Calculations on the gas-phase ligand-exchange reaction TiCl4 + Al(C2H5)3 → Ti(C2H5)Cl3 + Al(C2H5)2Cl with PW6B95-D3(BJ)//ωB97X-D3(BJ) (remark: not checked against measurements) yield a singlet TS enthalpy at 298 K with respect to the isolated reactants (step 1 of 2) of -25.3 kJ/mol.

Calculations on an In atom (bonded to 6 O; 3.75 Å from the defect) at an O vacancy (charge 0; the missing O was bonded to 4 In; nearest metals In at 1.8 Å, In at 2.2 Å, In at 2.9 Å, In at 3.0 Å and In at 3.1 Å) in glassy In2O3 with HSE06 on r2SCAN geometries (remark: such values missed their lab check, which had only other elements; a learned potential made the glass; it may ionize in a larger cell; includes a lasting rearrangement of the glass) yield a quadrupole coupling constant C_Q of ¹¹⁵In of -168 MHz.

Calculations on the etch step (*Si)(*SiH)2SiCl + HCl(g) → (*Si)(*SiH)SiCl2 + *SiH2 (HCl breaking the Si-Si chain bond) on H-terminated Si(110) (one H per surface Si atom) (1.25 nm² supercell) with transition-state theory on HSE06-D3(BJ)//r2SCAN+rVV10 with a CCSD(T) cluster correction (remark: r2SCAN+rVV10 missed its lab check on barriers) yield a log10 of the rate of passage through the TS in s⁻¹ per free site from the gas-phase reactant at 1 Torr and 25 °C of -32.8, a log10 of the rate of passage through the TS in s⁻¹ per free site from the gas-phase reactant at 1 Torr and 250 °C of -17.4, a log10 of the rate of passage through the TS in s⁻¹ per free site from the gas-phase reactant at 1 Torr and 600 °C of -9.1, a log₁₀[k(25 °C)/s⁻¹] for reaction from the adsorbed complex of -26.2 and a log₁₀[k(250 °C)/s⁻¹] for reaction from the adsorbed complex of -9.8.

With B2GP-PLYP-D3(BJ)//ωB97X-D3(BJ), we obtain for gaseous TeO(OH) (name: hydroxooxotellurium) (remark: not checked against measurements) an ionisation energy (vertical) of 8.61 eV, an IP_ad of 8.60 eV, a vertical electron affinity of 1.33 eV, an adiabatic electron affinity (AEA) of 1.64 eV and a first VDE of the corresponding monoanion of 1.86 eV.

Calculations on the reaction Co* + SiCl4(g) → [1 Si in Co's place, with 2 Cl adsorbed]* + CoCl2(g) at a top Co atom (originally bonded to 5 O) on adsorbate-free CoO(100) (surface unit cell of 1.42 nm²) with rev-vdW-DF2//r2SCAN+rVV10 (remark: not checked against measurements; its electronic state is in doubt) yield an energy of reaction for the conversion of -2.00 eV.

Calculations on the band of the skeletal bend at Al bonded to three F and three O (mixed with the symmetric Al-F stretch of F bonded to two Al; motion of the slab's own bonds; one mode per cell) on fluorinated α-Al2O3(0001), with 15.3 bridging F per nm² (1.4 nm² cell) with r2SCAN+rVV10 (remark: less sure, as it couples to atoms that were held) yield a portion of the band attributable to the stated motion of 45 %.

Calculations on the gas-phase reaction e + GeOI2 → GeOI + I⁺ + 2e with r2SCAN-D4//ωB97X-D3(BJ) (remark: not checked against measurements) yield a 0 K thermochemical threshold energy of 12.41 eV.

Calculations on the reaction Mo(NMe2)4 → Mo(NMe2)3* + NMe2* (Mo(NMe2)4 = tetrakis(dimethylamido)molybdenum) at a full inhibitor layer of acetylacetone (enol) (bound by Hacac → C5H7O2* + ½ H2; 2.7 per nm²), less one molecule per cell, on bare W(110) (1.48 nm² cell) with optB88-vdW//r2SCAN+rVV10 (remark: not checked against measurements; from a constrained structure, not a true saddle; the top may be a constrained point on the way into the layer) yield an apparent activation energy relative to the separated reactants of 0.59 eV and a ΔETS, inhibited minus uninhibited surface, each at its best site of 4.75 eV.